compound	symmetry	case	functional	remark	substitution energy E_sub [eV]
trigonal barium lanthanum tantalum oxide Ba₃LaTa₂O₉	P3̄m1, No. 164	titanium substituting for tantalum, 1 in every 6 substituted	r2SCAN-L	doubtful: it includes the strain energy of another functional's geometry	-1.63
hexagonal Ru-Ni compound Ru₃Ni	P6̄m2, No. 187	gold substituting for nickel, 1 in every 9 substituted	DFT-HSE06	doubtful: it includes the strain energy of another functional's geometry	0.35
alpha-PbO2-type GeO2	Pbcn	V substituting for Ge, 1 in 8	DFT-r2SCAN	-	-2.27
orthorhombic titanium nitride Ti₄N	Cmmm, No. 65	fluorine substituting for nitrogen, 1 in every 6 substituted	DFT-r2SCAN	-	0.15
LaFI₂	-	barium substituting for lanthanum in a sheet, 1 in every 9 substituted	optB88-vdW	-	1.58
trigonal Mg-Y-Ir-Zn compound Mg₃Y₃Ir₂Zn	P31m, No. 157	tantalum substituting for yttrium, 1 in every 9 substituted	PET-OMat-S (machine-learned potential)	-	1.63
orthorhombic Ca-Pt-Pd-Sn compound Ca₂PtPdSn₄	Amm2, No. 38	silver substituting for palladium, 1 in every 4 substituted	r2SCAN+SOC	doubtful: it includes the strain energy of another functional's geometry	1.41
rhombohedral lithium thallium lead oxide LiTlPb₂O₆	R3, No. 146	scandium substituting for lead (site 2 of 2), 1 in every 8 substituted	DFT-PBEsol	-	-4.92
trigonal La₃GeS₂	P3̄m1, No. 164	bismuth substituting for germanium, 1 in every 4 substituted	AM05	-	-0.17
Ruddlesden-Popper Fe₂Sr₃O₇	-	nitrogen substituting for oxygen (site 1 of 3), 1 in every 28 substituted	DFT-r2SCAN	-	4.53
rhombohedral palladium selenide Pd₂Se₃	R3̄c, No. 167	sulfur substituting for selenium, 1 in every 24 substituted	DFT-r2SCAN	-	0.09
Mg4NiZn	Fmmm	Au substituting for Zn, 1 in 4	OFR2	doubtful: it includes the strain energy of another functional's geometry	-1.16
orthorhombic calcium molybdenum oxide CaMo₂O₄	Imma, No. 74	tungsten substituting for molybdenum, 1 in every 8 substituted	GAM	doubtful: it includes the strain energy of another functional's geometry	1.24
tetragonal beryllium cadmium selenide BeCdSe₂	I4̄2d, No. 122	gallium substituting for beryllium, 1 in every 8 substituted	DFT-HSE06	doubtful: it includes the strain energy of another functional's geometry	1.99
tetragonal Ta-Ru-Pd compound TaRuPd₂	P4/mmm, No. 123	hafnium substituting for tantalum, 1 in every 8 substituted	DFT-HSE06	doubtful: it includes the strain energy of another functional's geometry	-0.92
rhombohedral ZnCd₆S₂Se₅	R3m, No. 160	indium substituting for cadmium (site 1 of 6), 1 in every 24 substituted	PET-OMat-S+D3(BJ) (machine-learned potential)	-	0.24
MgZrF6	Fm-3m	Bi substituting for Zr, 1 in 4	DFT-PBEsol	-	9.12
HfPd12In3	P4/mmm	Pt substituting for Pd (site 2 of 5), 1 in 24	WC	doubtful: it includes the strain energy of another functional's geometry	0.08
monoclinic silver gold sulfide AgAuS	P2₁/m, No. 11	tellurium substituting for sulfur, 1 in every 12 substituted	r2SCAN+D3(BJ)	-	0.50
cubic Te (tellurium)	Pm3̄m, No. 221	indium on a lattice site, 1 in every 64 substituted	PBEsol+D3(BJ)	doubtful: it includes the strain energy of another functional's geometry	-0.36
monoclinic indium vanadate	C2/m, No. 12	phosphorus substituting for oxygen (site 1 of 5), 1 in every 32 substituted	r2SCAN+rVV10	-	6.56
tetragonal titanium niobium silicide Ti₂NbSi₂	P4/mbm, No. 127	zirconium substituting for titanium, 1 in every 12 substituted	r2SCAN-L	doubtful: it includes the strain energy of another functional's geometry	-0.01
triclinic SnZnCu₂S₃Se	P1, No. 1	tellurium substituting for sulfur (site 2 of 3), 1 in every 12 substituted	DFT-HSE06	-	0.76
trigonal ZnCd₂SeTe₂	P3m1, No. 156	iodine substituting for tellurium (site 3 of 4), 1 in every 16 substituted	DFT-HSE06	doubtful: it includes the strain energy of another functional's geometry	1.04
tetragonal ZnCu₂AsS₄	I4̄2m, No. 121	chlorine substituting for sulfur, 1 in every 16 substituted	DFT-r2SCAN	-	-1.10
orthorhombic Cd₃S₂Te	Fdd2, No. 43	iodine substituting for sulfur (site 3 of 3), 1 in every 8 substituted	DFT-HSE06	doubtful: it includes the strain energy of another functional's geometry	1.40
rhombohedral Ca-Ag-Al compound Ca₃Ag₂Al₇	R3̄m, No. 166	palladium substituting for silver, 1 in every 8 substituted	AM05	doubtful: it includes the strain energy of another functional's geometry	-1.21
monoclinic Al₂Ga₃As₃Sb₂	Cm, No. 8	tellurium substituting for arsenic (next to 1 Al and 3 Ga), 1 in every 9 substituted	DFT-PBEsol	doubtful	0.78
tetragonal cesium scandium chloride Cs₂ScCl₅	P4/mmm, No. 123	magnesium substituting for scandium, 1 in every 4 substituted	DFT-r2SCAN	-	4.25
orthorhombic MoTa₃S₆Se₂	Imm2, No. 44	bismuth substituting for tantalum (next to 4 S and 2 Se), 1 in every 6 substituted	rVV10	-	4.71
trigonal Sn₃Ge₈Si	P3m1, No. 156	phosphorus substituting for germanium (site 4 of 8), 1 in every 24 substituted	r2SCAN+SOC	doubtful	0.06
hexagonal TiS (titanium monosulfide)	P6₃/mmc, No. 194	ruthenium substituting for titanium, 1 in every 18 substituted	DFT-PBEsol	-	2.90